RPBE gives the Ag5 Ba1(10-10) surface (P6/mmm, hexagonal) (remark: on the BaAg side of (10−10), next to Ag and Ba) a RPBE energy barrier for N2 dissociation from the molecularly adsorbed state of 3.66 eV, an Ea(N2(g) dissociative adsorption, RPBE) of 3.57 eV, a dissociative chemisorption energy of N2 with fragments on neighbouring sites at the RPBE level of 3.33 eV and a RPBE energy of the N2 dissociation transition state relative to the gas-phase molecule and clean surface of 3.568 eV. RPBE gives the Si4 Th2 Zr3(110) surface (P21/c, monoclinic) (remark: on the ThSi2 side of (110), next to Si, Th and Zr) a RPBE energy barrier for N2 dissociation from the molecularly adsorbed state of 0.88 eV, a RPBE energy of the N2 dissociation transition state relative to the gas-phase molecule and clean surface of -1.1 eV and a dissociative chemisorption energy of N2 with fragments on neighbouring sites at the RPBE level of -3.85 eV.